First-principles data

bare amorphous InGaZnO4, O atom (bonded to C, and to Zn of the surface) of intact adsorbed HCOOH, coverage 0.86 per nm² by r2SCAN ΔSCF on r2SCAN+rVV10 geometries (remark: its lab check passed, but had no case like this; one small patch, and a learned potential made the glass; at best metastable, as a reacted form is lower; less sure, as electrons probably drifted into a level that the hole pulls down) → binding energy E_b of the oxygen 1s level with respect to the vacuum level of the surface without adsorbates (calibrated to one measured line) 538.96 eV, O 1s chemical shift referenced to the substrate's own O 1s line 2.92 eV, final-state component of the O 1s CLS (referenced to the substrate line) 1.46 eV
α-cristobalite SiO2 (101) with silanol number α_OH = 4.9 nm⁻² (single silanols), O atom (in C4H12NOSi; bonded to C and Si; accepting an H bond from O) of the adsorbed product of the step O-SiMe2(NMe2)* + N2O → O-SiMe(NMe2)(OMe)* + N2 (earlier: SiMe2(NMe2)2 binds at O-H and loses NMe2 as HNMe2), coverage 0.61 × 10¹⁴ cm⁻² by HSE06 ΔSCF on r2SCAN+rVV10 geometries (remark: its lab check passed, but had no case like this; the product may have lower forms) → binding energy E_b of the oxygen 1s level with respect to the vacuum level of the surface without adsorbates (calibrated to one measured line) 538.34 eV, O 1s chemical shift referenced to the substrate's own O 1s line 0.39 eV
surface-hydroxylated (0001) α-Al2O3 (areal density of bridging OH = 15.3 nm⁻²), surface O atom (bonded to H and 2 Al, and to Hf of the adsorbate; donating 2 H bonds to O; level with the adsorbate-free surface's top heavy atom; O-Al 1.85 to 2.06 Å, O-adsorbate Hf 2.30 Å) beside the adsorbed product of the step O-HfCl3* + H2O → O-HfCl2(OH)* + HCl (earlier: HfCl4 binds at O-H and loses Cl as HCl), coverage 0.73 × 10¹⁴ cm⁻² by PBEsol ΔSCF on r2SCAN+rVV10 geometries (remark: its lab check passed, but had no case like this; the product may have lower forms) → binding energy E_b of the oxygen 1s level with respect to the vacuum level of the surface without adsorbates (calibrated to one measured line) 535.89 eV, O 1s chemical shift referenced to the substrate's own O 1s line 1.55 eV
(001)-oriented anatase TiO2 after surface hydroxylation (4.7 × 10¹⁴ terminal OH groups/cm²), surface O atom (bonded to H and 2 Ti, and to Mo of the adsorbate; 1.3 Å below the adsorbate-free surface's top heavy atom) beside the adsorbed product of the step O-H* + MoO2Cl2 → O-MoO2Cl* + HCl, coverage 0.78 × 10¹⁴ cm⁻² by PBEsol ΔSCF on r2SCAN+rVV10 geometries (remark: its lab check passed, but had no case like this; the real surface's full reconstruction is left out; the product may have lower forms) → binding energy E_b of the oxygen 1s level with respect to the vacuum level of the surface without adsorbates (calibrated to one measured line) 536.99 eV, O 1s chemical shift referenced to the substrate's own O 1s line 1.31 eV
hydroxylated monoclinic HfO2(-111) surface (2.3 terminal OH/nm², 2.3 bridging OH/nm²), surface O atom (bonded to H, and to C of the adsorbate; 2.1 Å above the adsorbate-free surface's top heavy atom) beside reacted CO2 (turned into CHO3 (with OH from the slab, on Hf)), coverage 0.76 × 10¹⁴ cm⁻² by r2SCAN ΔSCF on r2SCAN+rVV10 geometries (remark: its lab check passed, but had no case like this; other products may be lower) → binding energy E_b of the oxygen 1s level with respect to the vacuum level of the surface without adsorbates (calibrated to one measured line) 539.41 eV, O 1s chemical shift referenced to the substrate's own O 1s line 4.20 eV, initial-state O 1s chemical shift referenced to the substrate signal 2.06 eV, final-state component of the O 1s CLS (referenced to the substrate line) 2.14 eV
Si(100)-(2×1), with one OH and one H on each dimer, and every OH on the same side of the row, O atom (in C5H2F6O2; bonded to C, and to Si of the surface; accepting an H bond from O) of reacted hexafluoroacetylacetone (enol) (inserted into a surface Si-Si bond), coverage 0.85 per nm² by HSE06 ΔSCF on r2SCAN+rVV10 geometries (remark: its lab check passed, but had no case like this; other products may be lower) → binding energy E_b of the oxygen 1s level with respect to the vacuum level of the surface without adsorbates (calibrated to one measured line) 536.76 eV
Ru(0001) (clean surface), O atom (in C2H3O; bonded to C, and to Ru of the surface) of reacted MeCHO (split into C2H3O (on Ru) and H (on Ru)), coverage 0.99 × 10¹⁴ cm⁻² by r2SCAN ΔSCF on r2SCAN+rVV10 geometries (remark: other products may be lower) → O 1s core-level binding energy (CLBE, Fermi-level reference, aligned to one measured peak) 530.87 eV
bare (110) face of NiAl, O atom (bonded to C and Si, and to Al of the surface; O-C 1.44 Å, O-Si 1.95 Å, O-surface Al 1.85 Å; one of 2 alike) of intact adsorbed Si(OEt)4, coverage 1.08 × 10¹⁴ cm⁻² by r2SCAN ΔSCF on r2SCAN+rVV10 geometries (remark: its lab check passed, but had no case like this; partly dissociated, with a bond stretched by over 18%) → O 1s core-level binding energy (CLBE, Fermi-level reference, aligned to one measured peak) 531.70 eV
OH-covered 4H-SiC (0001) face (one OH per topmost silicon atom), surface O atom (bonded to H and Si, and to Al of the adsorbate; donating an H bond to O; 0.1 Å above the adsorbate-free surface's top heavy atom) beside intact adsorbed AlMe2Cl, coverage 1.02 × 10¹⁴ cm⁻² by r2SCAN ΔSCF on r2SCAN+rVV10 geometries (remark: its lab check passed, but had no case like this; an idealized termination) → binding energy E_b of the oxygen 1s level with respect to the vacuum level of the surface without adsorbates (calibrated to one measured line) 537.51 eV
Al(111) (clean surface), O atom (bonded to 3 Al of the surface) of the adsorbed product of the step MoO2Cl2 → MoOCl2* + O*, coverage 0.91 × 10¹⁴ cm⁻² by r2SCAN ΔSCF on r2SCAN+rVV10 geometries (remark: its lab check passed, but had no case like this; the product may have lower forms) → O 1s core-level binding energy (CLBE, Fermi-level reference, aligned to one measured peak) 531.03 eV
non-crystalline Al2O3 on the (-201) plane of beta-phase Ga2O3, mean line of the regular O atoms inside the amorphous Al2O3 in a stack by r2SCAN ΔSCF on HSE06 geometries (remark: one small model of the interface; the glass has partly ordered; includes this model's interface dipole) → core-level O 1s binding energy (from the valence band maximum of β-Ga2O3, calibrated to one measured line) 528.67 eV
OH-terminated MgO(111) with a bridging OH density of 13.1 nm⁻², surface O atom (bonded to H, and to Si of the adsorbate; donating an H bond to O; 0.8 Å above the adsorbate-free surface's top heavy atom) beside intact adsorbed SiCl4, coverage 1.09 × 10¹⁴ cm⁻² by r2SCAN ΔSCF on r2SCAN+rVV10 geometries (remark: its lab check passed, but had no case like this; a bond of the surface opens) → binding energy E_b of the oxygen 1s level with respect to the vacuum level of the surface without adsorbates (calibrated to one measured line) 535.37 eV, O 1s chemical shift referenced to the substrate's own O 1s line 3.14 eV, initial-state O 1s chemical shift referenced to the substrate signal 2.83 eV, final-state component of the O 1s CLS (referenced to the substrate line) 0.31 eV
gaseous diethoxy(methyl)silane (SiHMe(OEt)2), O atom (bonded to C and Si; one of 2 alike), free gas-phase molecule by PBEsol ΔSCF on r2SCAN+rVV10 geometries → vacuum-referenced O 1s core-level binding energy calibrated against one experimental peak 537.71 eV, O 1s binding energy shift relative to O bonded to 2 H in gas-phase H2O -2.19 eV
Ir(111) slab with a p(2×2) array of O adatoms in threefold fcc positions (¼ monolayer), O atom (in CO; bonded to C) of reacted CoCp(CO)2 (split into C6H5CoO (on Ir) and CO (on Ir)), coverage 0.98 × 10¹⁴ cm⁻² by PBEsol ΔSCF on r2SCAN+rVV10 geometries (remark: its lab check passed, but had no case like this; other products may be lower) → O 1s core-level binding energy (CLBE, Fermi-level reference, aligned to one measured peak) 532.29 eV
MIM structure with a monoclinic ZrO2(010) dielectric and TiN(001) electrodes, O atom (bonded to 3 Zr at 2.13 to 2.35 Å and 1 Ti at 2.15 Å; 2.2 Å into the monoclinic ZrO2(010) from the electrode's outer plane) in a stack by r2SCAN ΔSCF (remark: atoms' shifts narrowly missed their lab check; one small model of the interface; the stack has a lower, rebuilt form; the stack's own moments are left out; the oxide's binding energies are probably too high) → O 1s core-electron binding energy (CEBE) from the Fermi level, with one-line calibration to experiment 531.15 eV
fluorinated (001) surface of monoclinic ZrO2 with a bridging F coverage of 7.5 nm⁻², surface O atom (bonded to 4 Zr; 2.5 Å below the surface's top heavy atom; one of 8 alike) by HSE06 ΔSCF on r2SCAN+rVV10 geometries (remark: its lab check passed, but had no case like this) → vacuum-referenced O 1s core-level binding energy calibrated against one experimental peak 536.59 eV, O 1s chemical shift referenced to the substrate's own O 1s line 0.42 eV
Mo(110) (clean surface), O atom (bonded to H and C, and to Mo of the surface) of intact adsorbed tBuCOOH, coverage 0.89 × 10¹⁴ cm⁻² by r2SCAN ΔSCF on r2SCAN+rVV10 geometries (remark: its lab check passed, but had no case like this) → O 1s core-level binding energy (CLBE, Fermi-level reference, aligned to one measured peak) 533.42 eV
unfunctionalized (10-10) face of ZnO in the wurtzite structure, O atom (in ClMoO2; bonded to Mo) of the adsorbed product of the step MoO2Cl2 → MoO2Cl* + Cl*, coverage 0.75 × 10¹⁴ cm⁻² by r2SCAN ΔSCF on r2SCAN+rVV10 geometries (remark: its lab check passed, but had no case like this; the product may have lower forms; less sure, as electrons probably drifted into a level that the hole pulls down) → binding energy E_b of the oxygen 1s level with respect to the vacuum level of the surface without adsorbates (calibrated to one measured line) 536.46 eV, O 1s chemical shift referenced to the substrate's own O 1s line 0.99 eV, final-state component of the O 1s CLS (referenced to the substrate line) -0.26 eV
amorphous Si3N4 bearing 4.3 NH2 groups and 4.3 NH groups per square nanometer, O atom (bonded to N and Si of the surface) of adsorbed atomic O, coverage 0.86 × 10¹⁴ cm⁻² by r2SCAN ΔSCF on r2SCAN+rVV10 geometries (remark: its lab check passed, but had no case like this; one small patch, and a learned potential made the glass; the surface is metastable, as it has a lower form; a bond of the surface opens; less sure, as electrons probably drifted into a level that the hole pulls down) → binding energy E_b of the oxygen 1s level with respect to the vacuum level of the surface without adsorbates (calibrated to one measured line) 535.86 eV
H/Si0.5Ge0.5(100)-(2×1) with two H per dimer, one on each atom, O atom (in OH; bonded to H, and to Si of the surface; one of 2 alike) of reacted H2O2 (split into 2 × OH (on Si)), coverage 0.82 × 10¹⁴ cm⁻² by r2SCAN ΔSCF on r2SCAN+rVV10 geometries (remark: one random arrangement of the alloy; other products may be lower) → binding energy E_b of the oxygen 1s level with respect to the vacuum level of the surface without adsorbates (calibrated to one measured line) 536.68 eV
TiN(111) with a mixed O/OH termination (O:OH = 2:1) filling all sites of the next N layer, O atom (bonded to C, and to Ti of the surface; accepting an H bond from O) of intact adsorbed hexafluoroacetylacetone (enol), coverage 1.08 × 10¹⁴ cm⁻² by RPBE ΔSCF on r2SCAN+rVV10 geometries (remark: its lab check passed, but had no case like this; an idealized termination; a bond of the surface opens) → O 1s core-level binding energy (CLBE, Fermi-level reference, aligned to one measured peak) 531.45 eV
GaN(0001) with 0.75 ML OH and 0.25 ML H2O together capping every top Ga atom, surface O atom (bonded to H and Ga; accepting an H bond from O; level with the surface's top heavy atom; one of 9 alike) by HSE06 ΔSCF on r2SCAN+rVV10 geometries (remark: its lab check passed, but had no case like this; the slab has an unscreened polarization field; the surface is metastable, as it has a lower form) → vacuum-referenced O 1s core-level binding energy calibrated against one experimental peak 536.26 eV
bare C54-TiSi2(001), O atom (bonded to C, and to Si and Ti of the surface) of intact adsorbed EtCOOH, coverage 0.64 per nm² by RPBE ΔSCF on r2SCAN+rVV10 geometries (remark: its lab check passed, but had no case like this; the thin slab distorts; the surface is metastable, as it has a lower form; a bond of the surface opens) → O 1s core-level binding energy (CLBE, Fermi-level reference, aligned to one measured peak) 532.01 eV
hydroxylated (010) surface of β-Ga2O3 with OH densities of 5.8 nm⁻² (terminal) and 5.8 nm⁻² (bridging), surface O atom (bonded to 2 Ga, and to Hf of the adsorbate; 1.8 Å below the adsorbate-free surface's top heavy atom) beside the adsorbed product of the step O-H* + HfCl4 → O-HfCl3* + HCl, coverage 0.73 × 10¹⁴ cm⁻² by r2SCAN ΔSCF on r2SCAN+rVV10 geometries (remark: its lab check passed, but had no case like this; the product may have lower forms) → binding energy E_b of the oxygen 1s level with respect to the vacuum level of the surface without adsorbates (calibrated to one measured line) 535.98 eV, O 1s chemical shift referenced to the substrate's own O 1s line 0.24 eV, initial-state O 1s chemical shift referenced to the substrate signal 0.26 eV, final-state component of the O 1s CLS (referenced to the substrate line) -0.02 eV
TiN(001)/amorphous Ta2O5/TiN(001) with an excess of 5.2 O atoms nm⁻², mean line of the regular O atoms 3 to 5.5 Å from the metal in the amorphous Ta2O5 in a stack by r2SCAN ΔSCF (remark: one small model of the interface; the oxide's binding energies are probably too high) → O 1s core-electron binding energy (CEBE) from the Fermi level, with one-line calibration to experiment 530.40 eV
pristine bixbyite-type In2O3(111), surface O atom (bonded to In, and to Mo of the adsorbate; 1.0 Å above the adsorbate-free surface's top heavy atom) beside reacted MoO2Cl2 (split into ClMoO2 (on In and O) and Cl (on In)), coverage 0.56 × 10¹⁴ cm⁻² by r2SCAN ΔSCF on r2SCAN+rVV10 geometries (remark: its lab check passed, but had no case like this; other products may be lower) → binding energy E_b of the oxygen 1s level with respect to the vacuum level of the surface without adsorbates (calibrated to one measured line) 536.49 eV, O 1s chemical shift referenced to the substrate's own O 1s line 1.55 eV, initial-state O 1s chemical shift referenced to the substrate signal 1.27 eV, final-state component of the O 1s CLS (referenced to the substrate line) 0.28 eV
gaseous 2,2,6,6-tetramethyl-3,5-heptanedione (enol) (Hthd), O atom (bonded to H and C; donating an H bond to O), isolated molecule by r2SCAN ΔSCF on r2SCAN+rVV10 geometries → vacuum-referenced O 1s core-level binding energy calibrated against one experimental peak 538.31 eV, O 1s binding energy shift relative to O bonded to 2 H in gas-phase H2O -1.59 eV, initial-state contribution to the O 1s core-level shift relative to O bonded to 2 H in gas-phase H2O 0.50 eV, electronic relaxation part of the oxygen 1s XPS shift, referenced to O attached to 2 H in H2O vapour -2.09 eV
Co(0001) (clean surface), O atom (in C5MoO5; bonded to C and Mo) of reacted Mo(CO)6 (split into C5MoO5 (on Co) and CO (on Co)), coverage 1.19 × 10¹⁴ cm⁻² by PBEsol ΔSCF on r2SCAN+rVV10 geometries (remark: its lab check passed, but had no case like this; other products may be lower) → O 1s core-level binding energy (CLBE, Fermi-level reference, aligned to one measured peak) 531.17 eV
amorphous HfO2 on amorphous In3GaZn2O8, mean line of the regular O atoms inside the amorphous In3GaZn2O8 in a stack by r2SCAN ΔSCF on HSE06 geometries (remark: one small model of the interface) → O 1s core-electron binding energy (CEBE) relative to E_v of amorphous In3GaZn2O8, after one-point calibration to experiment 528.68 eV
bare rutile GeO2(110), surface O atom (bonded to 3 Ge; 1.2 Å below the surface's top heavy atom; one of 12 alike) by r2SCAN ΔSCF on r2SCAN+rVV10 geometries (remark: its lab check passed, but had no case like this) → vacuum-referenced O 1s core-level binding energy calibrated against one experimental peak 538.49 eV, O 1s chemical shift referenced to the substrate's own O 1s line 0.49 eV, initial-state O 1s chemical shift referenced to the substrate signal 0.44 eV, final-state component of the O 1s CLS (referenced to the substrate line) 0.05 eV